Computed values

With r²SCAN+rVV10, we obtain for monoclinic K3Cu3Nb2S8 in C2/c an energy above hull of 0.0 meV/atom, a cohesive energy of 4.44 eV/atom and a density of 3.20 g/cm³.
Calculations on orthorhombic MgTeO4 in Pbcn with r²SCAN yield an energy above hull of 35 meV/atom, a cohesive energy of 4.30 eV/atom, a density of 5.25 g/cm³ and a formation energy with spin-orbit coupling of -1.729 eV/atom.